[r2SCAN] non-crystalline InGaZnO4, O atom (bonded to 2 In, 1 Ga and 1 Zn; 3.13 Å from the defect) at interstitial H (charge -1; as a hydroxyl; nearest metals Ga at 2.3 Å, Ga at 2.4 Å, Zn at 2.4 Å, In at 2.6 Å and Zn at 2.7 Å) (remark: such values missed their lab check; a learned potential made the glass; it may ionize in a larger cell; metals trap two of the electrons, and in HSE06 such forms are almost never as stable as charge +1; includes a lasting rearrangement of the glass): ¹⁷O quadrupolar coupling constant C_Q = -2.86 MHz, quadrupolar asymmetry = 0.86